Task: estimate the r2SCAN+U result for hexagonal rubidium hexafluoromanganate(IV).
Answer: centroid of the Rb-projected phonon DOS 81 1/cm, centroid of the Mn-projected phonon DOS 383 1/cm and centroid of the F-projected phonon DOS 301 1/cm

Task: estimate the DFT-r2SCAN result for orthorhombic Y2InSbO7 (space group No. 74).
Answer: centroid of the Y-projected phonon DOS 162 1/cm, centroid of the In-projected phonon DOS 184 1/cm, centroid of the Sb-projected phonon DOS 252 1/cm and centroid of the O-projected phonon DOS 435 1/cm

Q: What does DFT-r2SCAN give for monoclinic K3Tm(PO4)2 (space group No. 11)?
A: The centroid of the K-projected phonon DOS is 146 1/cm, the centroid of the Tm-projected phonon DOS is 128 1/cm, the centroid of the P-projected phonon DOS is 646 1/cm and the centroid of the O-projected phonon DOS is 486 1/cm.

Task: estimate the DFT-r2SCAN result for Mo3Al8 (space group C2/m).
Answer: centroid of the Mo-projected phonon DOS 206 1/cm and centroid of the Al-projected phonon DOS 299 1/cm

Task: estimate the DFT-r2SCAN result for triclinic Cu3AuS2 (space group No. 1).
Answer: centroid of the Cu-projected phonon DOS 123 1/cm, centroid of the Au-projected phonon DOS 75 1/cm and centroid of the S-projected phonon DOS 288 1/cm

Task: estimate the r2SCAN+rVV10 result for tetragonal Sr4BiNTe (space group No. 107).
Answer: centroid of the Sr-projected phonon DOS 110 1/cm, centroid of the Bi-projected phonon DOS 69 1/cm, centroid of the N-projected phonon DOS 345 1/cm and centroid of the Te-projected phonon DOS 80 1/cm

Q: What does DFT-r2SCAN give for HfAu3 (space group Pmmn)?
A: The centroid of the Hf-projected phonon DOS is 106 1/cm and the centroid of the Au-projected phonon DOS is 92 1/cm.

Task: estimate the DFT-r2SCAN result for trigonal CaAlSiH (space group No. 156).
Answer: centroid of the Ca-projected phonon DOS 148 1/cm, centroid of the Al-projected phonon DOS 291 1/cm, centroid of the Si-projected phonon DOS 269 1/cm and centroid of the H-projected phonon DOS 960 1/cm

Task: estimate the DFT-r2SCAN result for cubic AgGaCr4Se8 (space group No. 216).
Answer: centroid of the Ag-projected phonon DOS 99 1/cm, centroid of the Ga-projected phonon DOS 159 1/cm, centroid of the Cr-projected phonon DOS 223 1/cm and centroid of the Se-projected phonon DOS 159 1/cm

Q: What does r2SCAN+rVV10 give for orthorhombic K4BaV2S8 (space group No. 72)?
A: The centroid of the K-projected phonon DOS is 100 1/cm, the centroid of the Ba-projected phonon DOS is 89 1/cm, the centroid of the V-projected phonon DOS is 320 1/cm and the centroid of the S-projected phonon DOS is 212 1/cm.

Task: estimate the DFT-r2SCAN result for monoclinic Sr7Ru4O19 (space group No. 12).
Answer: average phonon wavenumber 306 1/cm, ΘD from the first moment of the phonon DOS 587 K, maximum phonon gap width Δω_max 67 1/cm, ZPVE 56.9 meV/atom and specific isochoric heat capacity cv at T = 298 K 0.459 J/(g K)

Q: What does r2SCAN+U give for layered lithium cobalt oxide (space group No. 166)?
A: The centroid of the Li-projected phonon DOS is 357 1/cm, the centroid of the Co-projected phonon DOS is 359 1/cm and the centroid of the O-projected phonon DOS is 511 1/cm.

Q: What does r2SCAN+U give for orthorhombic NiGaAlO4 (space group No. 74)?
A: The centroid of the Ni-projected phonon DOS is 260 1/cm, the centroid of the Ga-projected phonon DOS is 252 1/cm, the centroid of the Al-projected phonon DOS is 408 1/cm and the centroid of the O-projected phonon DOS is 506 1/cm.

Task: estimate the DFT-r2SCAN result for monoclinic CuInZrS3 (space group No. 11).
Answer: centroid of the Cu-projected phonon DOS 126 1/cm, centroid of the In-projected phonon DOS 44 1/cm, centroid of the Zr-projected phonon DOS 156 1/cm and centroid of the S-projected phonon DOS 235 1/cm

Task: estimate the DFT-r2SCAN result for Ga5P3Se2S (space group Pmm2).
Answer: centroid of the Ga-projected phonon DOS 179 1/cm, centroid of the P-projected phonon DOS 321 1/cm, centroid of the Se-projected phonon DOS 156 1/cm and centroid of the S-projected phonon DOS 240 1/cm

Q: What does r2SCAN+rVV10 give for triclinic zinc hexafluoroantimonate (ZnSb2F12) (space group No. 2)?
A: The centroid of the Zn-projected phonon DOS is 184 1/cm, the centroid of the Sb-projected phonon DOS is 245 1/cm and the centroid of the F-projected phonon DOS is 329 1/cm.

Task: estimate the DFT-r2SCAN result for rhombohedral silver metavanadate (AgVO3) (space group No. 148).
Answer: centroid of the Ag-projected phonon DOS 92 1/cm, centroid of the V-projected phonon DOS 338 1/cm and centroid of the O-projected phonon DOS 424 1/cm

Task: estimate the r2SCAN+U result for monoclinic Cu2NiSiO5 (space group No. 12).
Answer: centroid of the Cu-projected phonon DOS 205 1/cm, centroid of the Ni-projected phonon DOS 211 1/cm, centroid of the Si-projected phonon DOS 573 1/cm and centroid of the O-projected phonon DOS 490 1/cm

Q: What does DFT-r2SCAN give for Na8SnP4 (space group Fd-3m)?
A: The centroid of the Na-projected phonon DOS is 149 1/cm, the centroid of the Sn-projected phonon DOS is 136 1/cm and the centroid of the P-projected phonon DOS is 202 1/cm.

Q: What does r2SCAN+rVV10 give for cubic La3Au3Sb4 (space group No. 220)?
A: The centroid of the La-projected phonon DOS is 107 1/cm, the centroid of the Au-projected phonon DOS is 79 1/cm and the centroid of the Sb-projected phonon DOS is 115 1/cm.

Q: What does r2SCAN+rVV10 give for SnTe (space group R3m)?
A: The average phonon wavenumber is 79 1/cm, the ΘD from the first moment of the phonon DOS is 151 K, the maximum phonon gap width Δω_max is 0 1/cm, the ZPVE is 14.7 meV/atom and the specific isochoric heat capacity cv at T = 298 K is 0.200 J/(g K).
When SnTe (rock salt, Fm-3m) is measured, the Debye temperature is 150 K (300 K).

Q: What does r2SCAN+U give for Ba2CoF6 (space group Cmce)?
A: The centroid of the Ba-projected phonon DOS is 108 1/cm, the centroid of the Co-projected phonon DOS is 219 1/cm and the centroid of the F-projected phonon DOS is 241 1/cm.

Q: What does r2SCAN+U give for tetragonal CuNiFeF6 (space group No. 102)?
A: The average phonon wavenumber is 262 1/cm, the ΘD from the first moment of the phonon DOS is 502 K, the maximum phonon gap width Δω_max is 0 1/cm, the ZPVE is 48.6 meV/atom and the specific isochoric heat capacity cv at T = 298 K is 0.662 J/(g K).

Q: What does r2SCAN+U give for monoclinic Mg2CoNb2O8 (space group No. 15)?
A: The centroid of the Mg-projected phonon DOS is 333 1/cm, the centroid of the Co-projected phonon DOS is 194 1/cm, the centroid of the Nb-projected phonon DOS is 256 1/cm and the centroid of the O-projected phonon DOS is 448 1/cm.

Q: What does r2SCAN+rVV10 give for Rb2Se2 (space group P-62m)?
A: The centroid of the Rb-projected phonon DOS is 75 1/cm and the centroid of the Se-projected phonon DOS is 107 1/cm.

Q: What does r2SCAN+U give for rhombohedral Sr3CaCoO6 (space group No. 167)?
A: The centroid of the Sr-projected phonon DOS is 147 1/cm, the centroid of the Ca-projected phonon DOS is 267 1/cm, the centroid of the Co-projected phonon DOS is 322 1/cm and the centroid of the O-projected phonon DOS is 379 1/cm.

Task: estimate the r2SCAN+U result for triclinic CoMoO3(SeO3)·H2O (space group No. 2).
Answer: centroid of the Co-projected phonon DOS 189 1/cm, centroid of the Mo-projected phonon DOS 281 1/cm, centroid of the H-projected phonon DOS 1661 1/cm, centroid of the Se-projected phonon DOS 256 1/cm and centroid of the O-projected phonon DOS 442 1/cm

Q: What does DFT-r2SCAN give for tetragonal Cu2MnSiS4 (space group No. 121)?
A: The centroid of the Cu-projected phonon DOS is 116 1/cm, the centroid of the Mn-projected phonon DOS is 154 1/cm, the centroid of the Si-projected phonon DOS is 378 1/cm and the centroid of the S-projected phonon DOS is 280 1/cm.

Task: estimate the DFT-r2SCAN result for Pr3WO6Cl3 (space group P63/m).
Answer: centroid of the Pr-projected phonon DOS 128 1/cm, centroid of the W-projected phonon DOS 202 1/cm, centroid of the O-projected phonon DOS 451 1/cm and centroid of the Cl-projected phonon DOS 184 1/cm

Task: estimate the r2SCAN+U result for ZnMnSnO4 (space group P4122).
Answer: centroid of the Zn-projected phonon DOS 173 1/cm, centroid of the Mn-projected phonon DOS 199 1/cm, centroid of the Sn-projected phonon DOS 210 1/cm and centroid of the O-projected phonon DOS 433 1/cm

Task: estimate the DFT-r2SCAN result for tetragonal Ti2CN (space group No. 123).
Answer: centroid of the Ti-projected phonon DOS 281 1/cm, centroid of the C-projected phonon DOS 608 1/cm and centroid of the N-projected phonon DOS 524 1/cm

Task: estimate the DFT-r2SCAN result for monoclinic KAgP2O6 (space group No. 14).
Answer: centroid of the K-projected phonon DOS 117 1/cm, centroid of the Ag-projected phonon DOS 77 1/cm, centroid of the P-projected phonon DOS 625 1/cm and centroid of the O-projected phonon DOS 509 1/cm